1. InGaZnO4 in a low-density amorphous state at 5.53 g/cm³, Zn atom (bonded to 5 O at 1.86 to 2.47 Å), quenched sample no. 3, free of defects: HSE06 on r²SCAN geometries (remark: such values missed their lab check; a learned potential made the glass) QCC C_Q for Zn-67 -39.7 MHz
2. In-Ga-Zn oxide (amorphous, 1:3:2 metal atomic ratio), Zn atom (bonded to 5 O; to 6 O without the defect; 2.10 Å from the defect) at an O vacancy holding two H (charge +2; as one H on metal and a hydroxyl; the missing O was bonded to 1 Ga and 3 Zn; nearest metals Ga at 1.7 Å, Zn at 2.1 Å, Zn at 2.2 Å, Zn at 2.7 Å and Ga at 3.0 Å): LAK on r²SCAN geometries (remark: such values missed their lab check; a learned potential made the glass; includes a lasting rearrangement of the glass) QCC C_Q for Zn-67 18.3 MHz
3. In-Ga-Zn oxide (amorphous, 1:1:2 metal atomic ratio), Zn atom (bonded to 4 O; 2.40 Å from the defect) at an O vacancy (charge 0; the missing O was bonded to 2 In and 2 Zn; nearest metals Zn at 1.7 Å, In at 2.0 Å, In at 2.1 Å, Zn at 2.4 Å and In at 3.2 Å): HSE06 on r²SCAN geometries (remark: such values missed their lab check; a learned potential made the glass) QCC C_Q for Zn-67 27.1 MHz
4. amorphous In-Ga-Zn oxide (In:Ga:Zn = 2:1:3), Zn atom (bonded to 4 O; 3.42 Å from the defect) at interstitial H (charge -1; as H on metal; nearest metals Zn at 1.6 Å, Zn at 1.9 Å, Zn at 2.1 Å, Zn at 2.3 Å and Zn at 3.0 Å): LAK on r²SCAN geometries (remark: such values missed their lab check; a learned potential made the glass; usually not the lowest form at this charge) QCC C_Q for Zn-67 -15.8 MHz
5. In-Ga-Zn oxide (amorphous, 2:2:1 metal atomic ratio), Zn atom (bonded to 4 O at 1.91 to 2.07 Å), quenched sample no. 8, free of defects: r²SCAN with semicore states (remark: such values missed their lab check; a learned potential made the glass) QCC C_Q for Zn-67 19.8 MHz
6. amorphous oxide of In and Zn in the atomic ratio 1:3, Zn atom (bonded to 4 O at 1.97 to 1.98 Å), quenched sample no. 1, free of defects: LAK on r²SCAN geometries (remark: such values missed their lab check; a learned potential made the glass) QCC C_Q for Zn-67 18.3 MHz
7. In-Ga-Zn oxide (amorphous, 1:4:1 metal atomic ratio), Zn atom (bonded to 4 O at 1.92 to 2.29 Å), quenched sample no. 1, free of defects: r²SCAN with semicore states (remark: such values missed their lab check; a learned potential made the glass) QCC C_Q for Zn-67 34.8 MHz
8. amorphous oxide of Ga and Zn in the atomic ratio 1:2, Zn atom (bonded to 4 O; 2.49 Å from the defect) at interstitial H (charge -1; as a hydroxyl; nearest metals Zn at 2.4 Å, Ga at 2.5 Å, Zn at 2.5 Å, Zn at 2.5 Å and Ga at 3.0 Å): HSE06 on r²SCAN geometries (remark: such values missed their lab check; a learned potential made the glass; metals trap two of the electrons, and in HSE06 such forms are almost never as stable as charge +1) QCC C_Q for Zn-67 21.8 MHz
9. amorphous In-Ga-Zn oxide (In:Ga:Zn = 4:2:3), Zn atom (bonded to 5 O; 3.41 Å from the defect) at an O vacancy (charge +2; the missing O was bonded to 2 In and 2 Ga; nearest metals Ga at 2.3 Å, In at 2.3 Å, Ga at 2.6 Å, In at 2.6 Å and In at 3.4 Å): LAK on r²SCAN geometries (remark: such values missed their lab check; a learned potential made the glass) QCC C_Q for Zn-67 16.9 MHz
10. amorphous oxide of In and Zn in the atomic ratio 1:2, Zn atom (bonded to 4 O at 1.91 to 2.14 Å), quenched sample no. 2, free of defects: r²SCAN with semicore states (remark: such values missed their lab check; a learned potential made the glass) QCC C_Q for Zn-67 26.8 MHz
11. amorphous Ga-Zn oxide (Ga:Zn = 1:5), Zn atom (bonded to 3 O; to 4 O without the defect; 1.71 Å from the defect) at an O vacancy (charge 0; the missing O was bonded to 4 Zn; nearest metals Zn at 1.5 Å, Zn at 1.7 Å, Zn at 2.0 Å, Zn at 2.1 Å and Zn at 2.8 Å): DFT-r2SCAN (remark: such values missed their lab check; a learned potential made the glass) QCC C_Q for Zn-67 -23.8 MHz, electric field gradient asymmetry parameter 0.50
12. amorphous oxide of In and Zn in the atomic ratio 1:5, Zn atom (bonded to 4 O; 3.89 Å from the defect) at an O vacancy (charge +2; the missing O was bonded to 4 Zn; nearest metals Zn at 1.9 Å, Zn at 2.0 Å, Zn at 2.1 Å, Zn at 2.5 Å and Zn at 2.9 Å): LAK on r²SCAN geometries (remark: such values missed their lab check; a learned potential made the glass) QCC C_Q for Zn-67 22.9 MHz
13. In-Ga-Zn oxide (amorphous, 5:1:6 metal atomic ratio), Zn atom (bonded to 4 O at 1.93 to 2.25 Å), quenched sample no. 2, free of defects: DFT-r2SCAN (remark: such values missed their lab check; a learned potential made the glass) QCC C_Q for Zn-67 26.2 MHz, electric field gradient asymmetry parameter 0.10
14. In-Ga-Zn oxide (amorphous, 1:1:4 metal atomic ratio), Zn atom (bonded to 4 O at 1.94 to 2.14 Å), quenched sample no. 2, free of defects: LAK on r²SCAN geometries (remark: such values missed their lab check; a learned potential made the glass) QCC C_Q for Zn-67 34.1 MHz
15. In-Ga-Zn oxide (amorphous, 1:3:6 metal atomic ratio), Zn atom (bonded to 4 O; 3.78 Å from the defect) at an O vacancy (charge 0; the missing O was bonded to 1 In, 1 Ga and 2 Zn; nearest metals Ga at 1.7 Å, Zn at 1.7 Å, Zn at 1.9 Å, In at 2.8 Å and Ga at 3.5 Å): LAK on r²SCAN geometries (remark: such values missed their lab check; a learned potential made the glass) QCC C_Q for Zn-67 17.0 MHz
16. amorphous oxide of Ga and Zn in the atomic ratio 1:1, Zn atom (bonded to 4 O; 3.82 Å from the defect) at an O vacancy holding one H (charge -1; as H on metal; the missing O was bonded to 2 Ga and 2 Zn; nearest metals Ga at 1.3 Å, Zn at 1.8 Å, Zn at 2.1 Å, Zn at 3.2 Å and Zn at 3.4 Å): DFT-r2SCAN (remark: such values missed their lab check; a learned potential made the glass; metals trap two of the electrons, and in HSE06 such forms are almost never as stable as charge +1; the sign means little, as η is near 1) QCC C_Q for Zn-67 11.0 MHz, electric field gradient asymmetry parameter 0.90